formula	system	method	remark	k_B T² d ln k/dT for the reaction from the adsorbed state at 250 °C [eV]	log10 of the rate constant from the adsorbed state in s⁻¹ at 250 °C	log k_b (base 10, backward reaction, s⁻¹) at 250 °C	k_B T² d ln k_des/dT for the gaseous product at 250 °C [eV]	log10 k in s⁻¹ for the product desorption step at 250 °C	log10 of the reactive sticking probability at 250 °C
amorphous SiO2 with 4.1 OH per nm²	reaction O-H* + AlEt3 → O-AlEt2* + C2H6 (AlEt3 = triethylaluminium) at a full inhibitor layer of (dimethylamino)trimethylsilane (bound by SiMe3(NMe2) + H* → SiC3H9* + C2H7N; 2.8 per nm²), less one molecule per cell,, 1.45 nm² cell, gas at 10 Pa	transition-state theory on rev-vdW-DF2//r2SCAN+rVV10	not checked against measurements; one patch of a glass that a learned potential made; the slab has a lower form; with estimated vibrations	0.64	6.9	-10.8	0.19	12.8	-4.5